| Crystal | Case | Method | Remark | Result |
|---|---|---|---|---|
| amorphous Si28B6P4O75 (BPSG, 3 B : 2 P : 14 Si) | reaction Si-O + HBr → Si-Br + H-O of one molecule with one Si-O bond, at one 1.6 Å bond picked for a low product, with the attacked Si bonded to 4 O, and the leaving O to 1 B and 1 Si at an angle of 140° to the bond, at the transition state | r2SCAN+rVV10 | the glass is a bond-switching model | interatomic distance from the attacked Si center to the leaving-group O 1.88 Å; separation between the Si under attack and the incoming molecule's Br 2.65 Å; r(Br_mol···H_transferred) 2.00 Å; distance d(O–H) between the leaving and transferred atoms 1.01 Å |
| glassy Na2Si2O5 | reaction Si-O + HF → Si-F + H-O of one molecule with one Si-O bond, at one typical 1.64 Å bond of the attacked SiO4 unit, leaving O shared by 2 Si with a bond angle of 130°, product-state values | r2SCAN+rVV10 | a learned potential made the glass; other bonds change too | interatomic distance from the attacked Si center to the leaving-group O 3.04 Å; separation between the Si under attack and the incoming molecule's F 1.63 Å; r(F_mol···H_transferred) 2.74 Å; distance d(O–H) between the leaving and transferred atoms 1.02 Å |
| glassy Hf2Si2O5N2 | reaction Si-O + NH3 → Si-NH2 + H-O of one molecule with one Si-O bond, product of attack on Si bonded to 4 O at one representative 1.59 Å bond, leaving O bonded to 1 Si and 1 Hf, 129° bond angle at that O | r2SCAN+rVV10 | a learned potential made the glass; other bonds change too | interatomic distance from the attacked Si center to the leaving-group O 3.98 Å; separation between the Si under attack and the incoming molecule's N 1.72 Å; r(N_mol···H_transferred) 3.77 Å; distance d(O–H) between the leaving and transferred atoms 0.98 Å |
| amorphous Al2SiO5 | reaction Si-O + H2 → Si-H + H-O of one molecule with one Si-O bond, at one 1.57 Å bond picked for a low transition state, with the attacked Si bonded to 4 O, and the leaving O to 1 Si and 1 Al at an angle of 147° to the bond, in the product | r2SCAN+rVV10 | a learned potential made the glass; the attacked bond doesn't fully break | interatomic distance from the attacked Si center to the leaving-group O 1.74 Å; distance of the molecule's attacking hydrogen atom from the attacked silicon atom 1.50 Å; distance between the attacking H of the molecule and the transferred H 2.59 Å; distance d(O–H) between the leaving and transferred atoms 1.00 Å |